- NaSbTe2 (R-3m): MS2 (remark: doubtful: it includes the strain energy of another functional's geometry) ΔE_f -0.46 eV atom⁻¹